{"formula": "(11-1) HgGeSe surface", "sg": "P21/m, No. 11", "xc": "r²SCAN+rVV10", "remark": "perhaps lowered by a distortion", "surface energy [J/m²]": 0.38}